(10-10)-oriented BaLa2Se3 surface in P-3m1, no. 164, 15.0 Å thick film | DFT-PBEsol | density of states within about 0.2 eV of the Fermi level 0.631 states/eV per atom
tungsten monoboride, (100) film, ~10 Å thick | DFT-r2SCAN | density of states within about 0.2 eV of the Fermi level 0.402 states/eV per atom
(11-20)-oriented LaHfAu2Ga2 surface in P-6m2, no. 187, 6.7 Å thick film | r²SCAN+SOC | density of states within about 0.2 eV of the Fermi level 0.698 states/eV per atom
YSc2CuAl3Ge2 in Amm2, no. 38 | DFT-PBEsol | density of states within about 0.2 eV of the Fermi level 0.487 states/eV per atom
(11-20)-oriented Ti4SnBiN2 surface in P-6m2, no. 187, 4.8 Å thick film | DFT-PBEsol | density of states within about 0.2 eV of the Fermi level 0.718 states/eV per atom
(11-20)-oriented Pt7Ni2 surface in P-31m, no. 162, 9.4 Å thick film | DFT-PBEsol | density of states within about 0.2 eV of the Fermi level 1.660 states/eV per atom | spin polarisation near the Fermi level -32.04 % | largest spin moment on one atom 0.848 μB
CaMg2Cu2 in C2/m, no. 12 | rev-vdW-DF2 | density of states within about 0.2 eV of the Fermi level 0.421 states/eV per atom
(100)-oriented Y4NbN5 surface in I4, no. 79, 11.2 Å thick film | DFT-PBEsol | density of states within about 0.2 eV of the Fermi level 0.286 states/eV per atom
(110)-oriented TaSi2C3 surface in Cmc21, no. 36, 14.8 Å thick film | HSE12s | density of states within about 0.2 eV of the Fermi level 0.265 states/eV per atom
LiYbPb in P-6m2, no. 187 | DFT (LDA) | density of states within about 0.2 eV of the Fermi level 0.387 states/eV per atom
(11-20)-oriented YScCu2Ga2 surface in P-3m1, no. 164, 4.2 Å thick film | HSE12 | density of states within about 0.2 eV of the Fermi level 0.544 states/eV per atom
(100)-oriented SrCuIn3 surface in I4mm, no. 107, 9.0 Å thick film | r²SCAN+SOC (remark: doubtful) | density of states within about 0.2 eV of the Fermi level 0.480 states/eV per atom
Nb2W2Mo in Fmm2, (110) surface, 9.1 Å film | DFT-r2SCAN | density of states within about 0.2 eV of the Fermi level 0.783 states/eV per atom
(001)-oriented Zr3Ga3Al surface in C2/m, no. 12, 12.6 Å thick film | DFT (LDA) | density of states within about 0.2 eV of the Fermi level 0.574 states/eV per atom
Mn2RuSn in F-43m, no. 216 | DFT (LDA) (remark: doubtful) | density of states within about 0.2 eV of the Fermi level 0.508 states/eV per atom | mean Fermi velocity 2.034 10⁵ m/s | spin polarisation near the Fermi level 89.72 % | largest spin moment on one atom 2.866 μB
(001)-oriented FeAuZn surface in P4/nmm, no. 129, 9.5 Å thick film | HSE12s | density of states within about 0.2 eV of the Fermi level 0.308 states/eV per atom | spin polarisation near the Fermi level -30.68 % | largest spin moment on one atom 3.263 μB
(11-20)-oriented ScPt4Al3 surface in R-3m, no. 166, 4.3 Å thick film | DFT-r2SCAN (remark: doubtful) | density of states within about 0.2 eV of the Fermi level 0.567 states/eV per atom
(11-20)-oriented ThCd2 surface in P6/mmm, no. 191, 10.0 Å thick film | DFT-HSE06 (remark: doubtful) | density of states within about 0.2 eV of the Fermi level 0.701 states/eV per atom
Ca2Pd4InSn, (10-10) film, ~8 Å thick | DFT-HSE06 | density of states within about 0.2 eV of the Fermi level 0.397 states/eV per atom
(10-10)-oriented RhCu5 surface in R32, no. 155, 3.8 Å thick film | DFT-r2SCAN | density of states within about 0.2 eV of the Fermi level 0.635 states/eV per atom
Nb2CrFe3 in P63/mmc, (10-10) surface, 8.3 Å film | DFT-r2SCAN (remark: doubtful) | density of states within about 0.2 eV of the Fermi level 0.952 states/eV per atom | spin polarisation near the Fermi level -8.16 % | largest spin moment on one atom 2.863 μB
ordered CaGa1.5Al0.5, (010) film, thickness ≈ 9 Å, indices referred to the ordered cell, Zn substituted for the outermost Al | DFT-PBEsol | density of states within about 0.2 eV of the Fermi level 0.561 states/eV per atom
Ta4W, (100) film, slab thickness ca. 7 Å, Miller indices {210} referred to the underlying cubic lattice | rMS-RPBEl | density of states within about 0.2 eV of the Fermi level 0.941 states/eV per atom
NiCu4, (110) film, ≈8-Å-thick layer, film plane {210} in the underlying cubic frame, outermost Cu exchanged for Ir | DFT-HSE06 | density of states within about 0.2 eV of the Fermi level 0.337 states/eV per atom | spin polarisation near the Fermi level -15.86 % | largest spin moment on one atom 0.955 μB